Relaxed structures from a DFT study of these cases:
- an O vacancy with added N near the interface of monoclinic HfO2(001) on amorphous SiO2
- an O vacancy near the interface of monoclinic HfO2(001) on amorphous SiO2

They can include metastable forms and reference structures, such as a clean host or a free molecule. Learned potentials proposed many of the starting structures, and made any amorphous part.

A periodic cell (Hf50NO177Si39, charge +2, net moment 1 μB), relaxed in r2SCAN:
267
Lattice="11.4649 0 0 0.1224 11.5557 0 0 0 26.6217" pbc="T T T"
O 10.495 1.837 0.101
O 0.526 4.077 0.053
O 2.903 8.633 0.102
O 7.956 8.836 0.106
O 3.452 11.319 0.084
O 1.188 6.73 0.235
O 6.171 4.148 0.297
O 2.799 2.296 0.506
O 9.663 5.314 0.529
O 0.613 9.316 0.511
O 7.467 0.268 0.609
Hf 5.702 11.401 0.638
O 5.486 7.006 0.766
Hf 3.573 6.779 0.963
Hf 10.019 9.023 0.966
Hf 0.794 2.244 1.201
Hf 7.777 4.505 1.226
Hf 9.141 0.792 1.383
Hf 4.736 3.185 1.351
Hf 2.427 10.105 1.537
Hf 0.146 5.585 1.573
Hf 6.849 8.003 1.663
O 1.211 0.322 1.777
O 8.332 2.705 1.817
O 3.639 4.897 1.769
O 5.875 9.742 1.89
O 10.663 7.369 2.021
O 5.497 1.468 2.362
O 10.153 10.707 2.408
O 0.935 3.785 2.538
O 7.776 6.182 2.462
O 3.316 8.371 2.583
O 10.837 1.764 2.734
O 8.638 8.686 2.732
O 6.324 4.045 2.821
O 1.701 6.284 2.831
O 3.872 10.979 2.784
O 3.551 2.852 3.222
O 10.338 5.123 3.235
O 8.152 0.568 3.272
O 1.259 9.741 3.268
O 5.916 7.598 3.499
Hf 0.238 0.013 3.632
Hf 7.168 2.309 3.659
Hf 2.655 4.627 3.676
Hf 9.528 6.985 3.7
Hf 4.869 9.368 3.732
Hf 4.003 1.067 4.008
Hf 10.888 3.365 4.131
Hf 6.351 5.707 4.147
Hf 1.803 7.949 4.113
Hf 8.703 10.326 4.08
O 1.967 0.782 4.428
O 8.884 3.029 4.533
O 4.352 5.414 4.479
O 6.692 10.044 4.469
O 11.263 7.556 4.595
O 5.89 1.33 5.04
O 1.331 3.65 5.094
O 8.246 5.944 5.115
O 10.575 10.565 5.052
O 3.68 8.26 5.168
O 11.175 1.485 5.322
O 6.624 3.798 5.387
O 2.095 6.1 5.423
O 8.99 8.408 5.395
O 4.407 10.735 5.356
O 3.627 2.08 5.902
O 1.405 9.025 5.919
O 8.313 11.368 5.916
O 10.529 4.431 5.952
O 5.995 6.627 6.055
Hf 1.625 1.765 6.252
Hf 8.514 4.082 6.321
Hf 3.971 6.394 6.345
Hf 10.899 8.654 6.331
Hf 6.323 11.001 6.27
Hf 9.944 0.447 6.689
Hf 5.351 2.765 6.694
Hf 0.795 5.107 6.748
Hf 3.154 9.674 6.731
Hf 7.739 7.372 6.765
O 4.388 4.552 7.129
O 6.787 9.175 7.121
O 2.235 11.492 7.1
O 9.079 2.305 7.214
O 11.389 6.916 7.293
O 10.926 10.318 7.639
O 6.26 1.089 7.671
O 1.672 3.413 7.697
O 8.621 5.698 7.757
O 4.054 7.988 7.781
O 0.143 1.323 7.898
O 4.832 10.553 7.94
O 7.06 3.654 7.979
O 2.478 5.981 8.041
O 9.396 8.217 8.085
O 8.847 0.099 8.523
O 2.03 9.295 8.524
O 4.285 2.434 8.563
O 11.178 4.765 8.629
O 6.702 7.077 8.678
Hf 1.131 11.121 8.849
Hf 7.943 1.899 8.898
Hf 3.367 4.251 8.919
Hf 5.736 8.853 8.91
Hf 10.298 6.574 9.094
Hf 4.75 0.604 9.282
Hf 0.149 2.926 9.294
Hf 7.186 5.243 9.368
Hf 2.527 7.562 9.419
Hf 9.412 9.862 9.35
O 2.783 0.125 9.831
O 5.162 4.958 9.791
O 7.436 9.553 9.784
O 0.574 7.205 10.043
O 9.683 2.272 10.051
O 2.024 3.184 10.246
O 11.258 10.197 10.197
O 6.611 0.879 10.26
O 9.038 5.384 10.338
O 0.54 1.05 10.365
O 4.428 7.823 10.422
O 7.39 3.353 10.514
O 5.184 10.239 10.529
O 2.89 5.611 10.587
O 9.755 8.002 10.881
O 4.351 1.595 11.11
O 11.274 3.873 11.229
O 2.162 9.041 11.194
O 8.982 10.98 11.166
Hf 2.344 1.43 11.388
O 6.809 6.223 11.499
Hf 10.555 0.325 11.604
Hf 9.231 3.733 11.599
Hf 4.823 5.924 11.556
Hf 7.058 10.534 11.605
Hf 6.167 2.265 11.796
Hf 0.198 8.356 11.81
Hf 3.943 9.337 11.872
Hf 1.547 4.659 11.968
O 5.143 3.998 12.39
O 1.594 6.873 12.511
Hf 8.409 7.162 12.482
O 7.408 8.869 12.498
O 2.642 3.041 12.742
O 11.305 10.294 12.659
O 7.18 0.703 12.884
O 0.752 1.202 12.861
O 9.654 1.644 12.918
O 7.683 3.115 13.037
O 9.433 5.113 13.039
O 4.106 7.654 12.992
O 5.033 10.766 13.026
N 1.618 0.145 13.06
O 3.393 5.318 13.21
O 10.59 7.25 13.308
Si 4.035 3.442 13.506
O 4.901 1.901 13.57
O 0.523 4.878 13.616
Si 2.816 6.797 13.582
Si 8.225 1.723 13.693
Si 10.656 5.696 13.977
O 1.558 9.202 14.039
Si 4.87 0.352 14.206
Si 0.639 10.611 14.168
O 8.049 6.92 14.405
O 10.637 10.305 14.903
O 3.479 0.272 14.964
O 3.907 3.693 15.053
O 2.487 7.097 15.125
O 6.001 0.217 15.336
O 8.083 1.669 15.295
Si 1.875 8.547 15.54
O 10.493 5.423 15.557
O 1.225 11.353 15.555
Si 8.152 7.316 15.967
O 9.25 8.489 16.136
Si 2.719 11.14 16.122
Si 6.766 1.329 16.246
Si 10.545 9.416 16.25
O 2.972 9.527 16.201
O 0.478 8.537 16.315
O 5.856 2.656 16.478
Si 4.483 3.534 16.547
O 6.698 7.767 16.457
O 4.695 5.054 17.014
O 8.608 6.154 17.025
Si 10.103 5.551 17.143
O 3.311 2.83 17.392
O 2.959 0.212 17.536
O 4.43 7.655 17.616
O 10.43 10.327 17.556
O 7.124 0.686 17.668
O 11.222 6.527 17.796
Si 5.932 8.269 17.778
O 6.173 9.86 17.818
O 2.389 6.009 18
Si 3.996 6.134 18.007
O 10.09 4.274 18.171
Si 2.86 1.613 18.347
Si 6.966 10.982 18.681
O 1.329 1.76 18.806
Si 1.011 6.305 18.805
Si 10.044 10.521 19.109
O 6.478 7.695 19.201
O 8.422 10.544 19.252
O 4.649 5.793 19.444
O 10.628 0.328 19.592
O 3.907 1.58 19.554
Si 10.669 4.231 19.726
O 0.611 5.043 19.733
O 1.242 7.632 19.671
O 5.946 11.317 19.882
Si 0.285 1.408 20.002
O 10.68 9.312 19.982
Si 5.965 6.464 20.112
O 10.923 2.752 20.287
O 7.191 5.438 20.285
Si 0.666 8.847 20.541
O 1.768 10.049 20.476
Si 4.766 0.73 20.622
O 9.659 4.91 20.79
O 1.156 0.911 21.288
O 5.717 1.753 21.415
Si 8.211 5.006 21.468
O 3.782 11.485 21.526
O 5.448 6.88 21.596
Si 2.188 11.15 21.608
O 5.168 4.224 22.014
O 7.685 3.564 22.055
O 0.514 8.408 22.095
Si 6.182 2.994 22.31
Si 5.007 5.717 22.631
O 8.223 6.15 22.645
O 1.755 10.515 23.056
O 3.514 5.847 23.165
Si 0.757 9.266 23.438
O 6.038 2.428 23.837
O 5.979 5.807 23.925
Si 7.382 6.572 23.979
O 10.806 9.775 24.008
O 7.129 8.143 24.248
O 10.139 0.678 24.323
O 11.193 2.987 24.414
O 1.724 4.601 24.38
O 8.296 10.396 24.498
O 3.527 1.411 24.572
Si 3.216 5.137 24.592
O 1.353 8.328 24.611
O 10.746 5.523 24.755
Si 9.822 10.748 24.808
Si 4.816 2.401 24.867
O 4.162 3.865 24.959
Si 0.326 4.344 25.058
Si 11.084 1.607 25.194
O 8.17 6.011 25.292
Si 7.29 9.389 25.277
O 1.126 1.088 25.677
O 5.956 10.175 25.71
O 3.44 6.17 25.76
Si 9.704 6.219 25.766
Si 2.763 1.089 25.963
O 10.157 7.727 26.019
Si 1.402 8.202 26.205
O 5.235 1.806 26.344
O 9.979 10.772 26.435

A periodic cell (Hf50NO177Si39, charge +3), relaxed in r2SCAN:
267
Lattice="11.4649 0 0 0.1224 11.5557 0 0 0 26.6217" pbc="T T T"
O 0.554 4.095 0.039
O 10.486 1.861 0.095
O 2.896 8.65 0.097
O 7.948 8.864 0.116
O 3.442 11.325 0.096
O 1.184 6.752 0.209
O 6.116 4.16 0.288
O 2.781 2.3 0.511
O 0.602 9.33 0.504
O 7.451 0.271 0.617
O 9.674 5.303 0.562
Hf 5.683 11.406 0.629
O 5.478 7.003 0.768
Hf 3.561 6.787 0.929
Hf 10.007 9.037 0.957
Hf 0.78 2.253 1.199
Hf 7.737 4.521 1.197
Hf 9.124 0.81 1.377
Hf 4.701 3.194 1.357
Hf 2.406 10.11 1.539
Hf 0.143 5.6 1.565
Hf 6.829 8.02 1.66
O 1.195 0.334 1.794
O 8.291 2.717 1.796
O 3.597 4.909 1.764
O 5.831 9.744 1.882
O 10.65 7.382 2.017
O 5.468 1.475 2.371
O 10.131 10.719 2.408
O 0.911 3.792 2.539
O 7.756 6.186 2.453
O 3.287 8.373 2.58
O 10.814 1.77 2.74
O 8.617 8.695 2.723
O 6.291 4.058 2.808
O 1.67 6.295 2.839
O 3.838 10.982 2.803
O 3.516 2.854 3.236
O 10.342 5.14 3.25
O 8.139 0.584 3.279
O 1.231 9.744 3.272
O 5.898 7.604 3.504
Hf 0.208 0.012 3.634
Hf 7.128 2.313 3.64
Hf 2.618 4.632 3.675
Hf 9.503 6.987 3.682
Hf 4.831 9.364 3.731
Hf 3.969 1.067 4.014
Hf 10.858 3.371 4.127
Hf 6.318 5.709 4.134
Hf 1.771 7.953 4.112
Hf 8.667 10.328 4.069
O 6.651 10.069 4.448
O 1.935 0.767 4.459
O 8.846 3.061 4.498
O 4.319 5.412 4.481
O 11.229 7.574 4.591
O 5.856 1.325 5.042
O 1.3 3.641 5.112
O 8.211 5.94 5.112
O 10.542 10.557 5.065
O 3.641 8.254 5.174
O 11.143 1.48 5.351
O 6.575 3.784 5.378
O 2.054 6.09 5.428
O 8.942 8.403 5.374
O 4.362 10.726 5.371
O 3.591 2.066 5.927
O 1.365 9.029 5.936
O 8.278 11.325 5.931
O 10.489 4.406 5.966
O 5.957 6.598 6.062
Hf 1.593 1.75 6.269
Hf 8.472 4.069 6.296
Hf 3.934 6.376 6.339
Hf 10.85 8.653 6.319
Hf 6.279 11.004 6.258
Hf 9.904 0.428 6.69
Hf 5.317 2.757 6.695
Hf 7.706 7.365 6.739
Hf 3.105 9.674 6.737
Hf 0.757 5.082 6.75
O 8.972 2.254 7.132
O 4.332 4.527 7.15
O 6.698 9.145 7.082
O 2.203 11.499 7.169
O 11.331 6.892 7.262
O 6.19 1.075 7.67
O 1.639 3.384 7.732
O 10.896 10.303 7.684
O 8.58 5.684 7.763
O 3.997 7.98 7.781
O 0.095 1.298 7.969
O 7.011 3.652 7.97
O 2.433 5.956 8.042
O 9.343 8.223 8.033
O 4.776 10.556 7.965
O 8.82 0.103 8.53
O 4.244 2.412 8.632
O 11.148 4.736 8.639
O 1.992 9.302 8.555
O 6.66 7.066 8.681
Hf 7.888 1.88 8.854
Hf 3.292 4.208 8.925
Hf 5.698 8.843 8.872
Hf 1.085 11.126 8.909
Hf 10.231 6.545 9.038
Hf 4.677 0.576 9.316
Hf 0.087 2.889 9.328
Hf 9.395 9.853 9.335
Hf 7.128 5.232 9.352
Hf 2.457 7.534 9.383
O 7.394 9.595 9.699
O 5.103 4.923 9.794
O 2.701 0.135 9.94
O 9.584 2.468 9.877
O 0.54 7.115 9.969
O 6.541 0.878 10.25
O 1.984 3.111 10.328
O 11.264 10.122 10.253
O 8.954 5.399 10.387
O 4.4 7.75 10.411
O 7.284 3.339 10.518
O 5.133 10.22 10.538
O 0.412 1.045 10.571
O 2.828 5.57 10.613
O 9.68 7.957 10.738
O 11.188 3.879 11.239
O 2.117 8.989 11.221
O 8.966 10.959 11.153
O 4.299 1.505 11.274
Hf 2.264 1.398 11.52
Hf 4.773 5.879 11.532
O 6.725 6.147 11.498
Hf 9.159 3.691 11.563
Hf 7.049 10.484 11.557
Hf 0.087 8.284 11.734
Hf 6.133 2.267 11.764
Hf 3.929 9.193 11.811
Hf 1.397 4.686 11.937
Hf 10.746 11.512 11.857
Hf 8.412 7.082 12.373
O 7.437 8.785 12.352
O 4.997 3.922 12.459
O 1.511 6.875 12.532
O 2.435 3.053 12.838
O 10.988 9.839 12.79
O 7.058 0.667 12.859
O 9.641 1.505 12.882
O 1.059 0.384 12.995
O 7.638 3.017 13.022
O 4.051 7.556 13.009
O 9.31 4.971 13.095
O 10.499 7.075 13.122
O 5.221 10.278 13.124
O 3.243 5.306 13.294
Si 3.764 3.699 13.534
Si 8.206 1.611 13.637
O 0.445 4.831 13.638
Si 2.703 6.828 13.609
N 3.885 0.786 13.788
O 4.516 1.847 13.895
Si 10.545 5.614 13.959
O 1.775 9.59 14.208
O 8.142 7.047 14.343
Si 1.107 11.109 14.398
Si 5.023 10.977 14.559
O 3.957 3.747 15.087
O 2.287 7.222 15.106
O 11.104 11.033 15.097
O 8.141 1.52 15.244
O 6.044 0.144 15.361
O 2.015 0.195 15.509
O 10.384 5.443 15.55
Si 1.511 8.59 15.524
O 8.933 9.304 15.479
O 4.167 10.114 15.58
O 11.385 8.499 15.666
Si 8.262 7.812 15.751
Si 10.404 9.791 15.937
Si 6.843 1.268 16.227
O 5.983 2.631 16.363
O 6.788 7.93 16.373
Si 4.612 3.479 16.542
Si 2.966 10.721 16.508
O 2.083 9.393 16.818
O 9.115 7.09 16.948
O 4.858 4.971 17.055
Si 10.273 5.965 17.089
O 3.476 2.643 17.3
O 0.213 6.637 17.55
O 10.378 10.25 17.46
O 4.593 7.606 17.61
O 3.383 0.016 17.734
O 7.163 0.687 17.68
Si 6.073 8.277 17.775
O 6.208 9.874 17.895
O 2.626 5.918 18.12
Si 4.213 6.082 18.053
O 9.985 4.811 18.22
Si 3.049 1.502 18.354
O 1.474 1.56 18.637
Si 7.009 11.006 18.733
Si 1.231 6.372 18.786
Si 10.089 10.51 19.031
O 6.677 7.665 19.158
O 8.477 10.557 19.262
O 10.683 0.336 19.439
O 4.909 5.745 19.457
O 4.004 1.698 19.619
O 1.423 7.711 19.646
Si 10.696 4.399 19.665
O 0.64 5.195 19.71
Si 0.341 1.435 19.806
O 11.009 2.831 19.84
O 10.78 9.316 19.878
O 5.989 11.368 19.922
Si 6.179 6.474 20.139
O 7.414 5.476 20.359
O 1.814 10.151 20.441
Si 0.764 8.906 20.493
Si 4.823 0.79 20.683
O 9.813 4.824 20.95
O 1.143 1.023 21.175
O 3.654 0.031 21.543
O 5.807 1.758 21.492
Si 8.351 4.99 21.589
O 5.588 6.901 21.595
Si 2.172 11.27 21.577
O 5.259 4.247 21.996
O 0.57 8.484 22.047
O 7.766 3.565 22.151
Si 6.249 3.02 22.371
Si 5.074 5.739 22.61
O 8.322 6.13 22.768
O 1.695 10.641 23.016
O 3.566 5.867 23.107
Si 0.753 9.343 23.404
O 6.051 2.477 23.896
O 6.003 5.808 23.937
Si 7.403 6.567 24.046
O 10.78 9.8 23.968
O 10.132 0.704 24.319
O 1.695 4.728 24.332
O 7.152 8.141 24.274
O 11.255 2.99 24.401
Si 3.215 5.185 24.54
O 8.281 10.42 24.496
O 3.52 1.417 24.577
O 1.359 8.418 24.588
O 10.69 5.498 24.765
Si 9.811 10.772 24.794
Si 4.793 2.428 24.88
O 4.106 3.879 24.927
Si 0.335 4.37 25.046
Si 11.09 1.621 25.191
Si 7.288 9.407 25.28
O 8.127 6.005 25.402
O 1.117 1.076 25.691
O 3.459 6.213 25.713
O 5.945 10.184 25.703
Si 9.69 6.209 25.803
Si 2.755 1.092 25.968
O 10.141 7.723 26.022
Si 1.396 8.231 26.182
O 5.203 1.822 26.358
O 9.974 10.786 26.423

A periodic cell (Hf50NO177Si39, charge +3), relaxed in r2SCAN:
267
Lattice="11.4649 0 0 0.1224 11.5557 0 0 0 26.6217" pbc="T T T"
O 0.547 4.049 0.034
O 10.498 1.809 0.086
O 2.896 8.606 0.077
O 7.948 8.834 0.114
O 3.449 11.286 0.089
O 1.183 6.705 0.196
O 6.12 4.125 0.295
O 2.791 2.256 0.516
O 0.605 9.283 0.486
O 7.456 0.223 0.628
O 9.67 5.259 0.551
Hf 5.683 11.373 0.651
O 5.477 6.962 0.759
Hf 3.561 6.743 0.915
Hf 10.012 8.992 0.945
Hf 0.789 2.206 1.191
Hf 7.748 4.472 1.196
Hf 9.135 0.763 1.371
Hf 4.712 3.154 1.37
Hf 2.411 10.066 1.521
Hf 0.146 5.553 1.554
Hf 6.837 7.968 1.65
O 1.196 0.284 1.78
O 8.299 2.667 1.793
O 3.603 4.865 1.761
O 5.839 9.691 1.878
O 10.652 7.332 2.003
O 5.479 1.428 2.383
O 7.762 6.137 2.447
O 10.141 10.669 2.398
O 0.924 3.742 2.537
O 3.294 8.329 2.562
O 10.823 1.723 2.734
O 8.624 8.645 2.713
O 6.303 4.007 2.813
O 1.677 6.248 2.824
O 3.851 10.942 2.788
O 10.349 5.088 3.239
O 8.155 0.536 3.28
O 3.54 2.813 3.259
O 1.246 9.7 3.264
O 5.907 7.551 3.499
Hf 7.139 2.259 3.642
Hf 0.341 11.521 3.626
Hf 2.623 4.586 3.671
Hf 9.507 6.934 3.669
Hf 4.837 9.311 3.716
Hf 3.98 1.014 4.022
Hf 10.868 3.321 4.122
Hf 6.326 5.66 4.132
Hf 1.777 7.901 4.094
Hf 8.682 10.276 4.056
O 1.945 0.74 4.444
O 6.661 10.017 4.434
O 8.857 3.015 4.492
O 4.329 5.357 4.479
O 11.235 7.522 4.57
O 5.871 1.272 5.049
O 10.551 10.508 5.048
O 1.317 3.586 5.116
O 8.218 5.886 5.103
O 3.648 8.192 5.156
O 11.148 1.431 5.346
O 6.583 3.724 5.389
O 2.062 6.033 5.415
O 8.949 8.349 5.364
O 4.371 10.669 5.355
O 1.369 8.959 5.92
O 8.287 11.267 5.925
O 3.614 1.98 5.981
O 10.503 4.347 5.963
O 5.965 6.533 6.066
Hf 6.294 10.94 6.241
Hf 1.6 1.699 6.271
Hf 8.487 4.017 6.296
Hf 3.941 6.308 6.336
Hf 10.857 8.589 6.303
Hf 9.905 0.386 6.679
Hf 5.346 2.706 6.712
Hf 0.775 5.025 6.749
Hf 7.715 7.308 6.733
Hf 3.108 9.607 6.709
O 8.961 2.201 7.128
O 6.704 9.086 7.072
O 2.179 11.422 7.111
O 4.331 4.448 7.153
O 11.334 6.827 7.241
O 6.19 1.002 7.681
O 10.89 10.252 7.65
O 1.667 3.325 7.752
O 8.584 5.625 7.752
O 4.009 7.919 7.758
O 4.773 10.48 7.943
O 0.105 1.256 7.969
O 7.014 3.593 7.986
O 2.444 5.898 8.03
O 9.361 8.162 8.025
O 8.826 0.061 8.528
O 2.009 9.257 8.529
O 11.161 4.68 8.626
O 6.697 7.021 8.686
O 4.324 2.379 8.786
Hf 7.901 1.843 8.877
Hf 5.707 8.761 8.872
Hf 1.087 11.072 8.873
Hf 3.318 4.163 8.954
Hf 10.23 6.481 9.034
Hf 4.694 0.464 9.265
Hf 0.125 2.86 9.334
Hf 9.424 9.804 9.296
Hf 7.139 5.173 9.367
Hf 2.459 7.483 9.362
O 7.424 9.54 9.681
O 2.671 0.198 9.839
O 5.106 4.968 9.768
O 9.612 2.436 9.856
O 0.528 7.073 9.941
O 11.262 10.091 10.21
O 6.531 0.865 10.283
O 2.028 3.043 10.364
O 8.98 5.328 10.358
O 4.358 7.75 10.381
O 7.304 3.304 10.548
O 5.184 10.147 10.516
O 0.386 0.983 10.588
O 2.817 5.529 10.61
O 9.661 7.893 10.773
O 8.99 10.91 11.123
O 11.252 3.834 11.249
O 2.077 8.919 11.163
O 4.336 0.972 11.422
Hf 4.757 5.901 11.53
O 6.734 6.138 11.52
Hf 7.106 10.465 11.499
Hf 2.143 1.317 11.561
Hf 9.206 3.644 11.556
Hf 11.54 8.16 11.734
Hf 3.832 9.274 11.776
Hf 6.176 2.223 11.861
Hf 10.746 11.443 11.864
Hf 1.494 4.601 12.012
O 4.982 3.888 12.296
N 3.875 11.5 12.279
Hf 8.361 7.079 12.438
O 7.341 8.798 12.423
O 1.535 6.808 12.56
O 11.071 9.757 12.724
O 9.675 1.516 12.841
O 7.174 0.58 12.902
O 2.557 2.942 12.857
O 7.664 2.967 13.028
O 4.053 7.637 12.974
O 0.896 0.543 13.11
O 9.321 4.935 13.076
O 4.925 10.953 13.11
O 10.488 7.044 13.203
O 3.352 5.296 13.295
Si 3.955 3.471 13.556
Si 2.767 6.815 13.61
Si 8.28 1.58 13.665
O 4.901 1.949 13.682
O 0.455 4.769 13.652
Si 10.55 5.548 13.971
O 1.78 9.87 14.219
Si 4.881 0.499 14.438
O 8.057 6.937 14.382
Si 0.855 11.243 14.499
O 10.754 10.986 14.887
O 3.917 3.701 15.114
O 2.381 7.406 15.055
O 3.552 0.194 15.2
O 8.213 1.601 15.277
O 6.091 0.264 15.427
Si 1.768 8.844 15.523
O 9.058 9.054 15.511
O 10.364 5.327 15.554
Si 8.253 7.66 15.813
O 1.254 0.287 15.925
O 0.222 8.774 15.959
Si 10.4 9.798 15.976
Si 6.916 1.398 16.282
O 6.037 2.762 16.391
O 6.803 7.906 16.444
Si 4.664 3.639 16.544
Si 2.796 11.262 16.475
O 2.698 9.637 16.594
O 4.899 5.187 16.892
O 9.054 6.88 17
Si 10.266 5.816 17.109
O 10.231 10.415 17.434
O 3.596 2.952 17.517
O 0.19 6.535 17.521
O 7.217 0.808 17.732
O 4.608 7.739 17.688
O 3.266 0.337 17.803
Si 6.116 8.347 17.833
O 6.354 9.936 17.89
Si 4.242 6.185 18.005
O 2.656 5.991 18.091
O 10.022 4.679 18.263
Si 3.085 1.8 18.515
O 1.518 1.942 18.814
Si 1.232 6.362 18.751
Si 7.06 11.105 18.762
Si 10.111 10.639 19.032
O 6.689 7.724 19.226
O 10.814 0.419 19.384
O 4.963 5.734 19.37
O 8.518 10.732 19.37
O 1.361 7.733 19.574
Si 10.725 4.407 19.745
O 0.687 5.179 19.707
O 4.041 1.838 19.79
O 10.801 9.412 19.83
Si 0.387 1.535 19.913
O 5.957 11.418 19.887
O 10.963 2.858 20.105
Si 6.181 6.475 20.13
O 7.416 5.481 20.368
O 1.852 10.14 20.444
Si 0.76 8.931 20.456
Si 4.853 0.816 20.746
O 9.838 4.957 20.979
O 1.183 1.001 21.238
O 3.69 0.011 21.57
O 5.901 1.688 21.592
Si 8.363 5.032 21.603
O 5.54 6.854 21.578
Si 2.211 11.238 21.598
O 5.284 4.192 21.991
O 0.55 8.48 22.004
O 7.81 3.59 22.17
Si 6.309 3.005 22.409
Si 5.064 5.684 22.595
O 8.304 6.166 22.782
O 1.726 10.585 23.026
O 3.554 5.788 23.09
Si 0.757 9.299 23.384
O 5.986 5.775 23.927
O 6.104 2.507 23.951
O 10.789 9.759 23.96
Si 7.372 6.555 24.06
O 10.142 0.659 24.311
O 1.687 4.69 24.337
O 7.101 8.121 24.296
O 11.251 2.947 24.393
Si 3.21 5.14 24.538
O 8.286 10.379 24.491
O 3.56 1.383 24.58
O 1.351 8.355 24.564
O 10.673 5.449 24.756
Si 9.818 10.727 24.785
Si 4.821 2.408 24.901
O 4.098 3.841 24.951
Si 0.324 4.327 25.041
Si 11.1 1.577 25.181
Si 7.279 9.389 25.288
O 8.108 5.981 25.407
O 1.136 1.046 25.675
O 3.458 6.185 25.694
O 5.944 10.174 25.71
Si 9.678 6.168 25.793
Si 2.773 1.058 25.961
O 10.136 7.68 26.011
Si 1.398 8.182 26.161
O 5.217 1.789 26.379
O 9.978 10.742 26.414
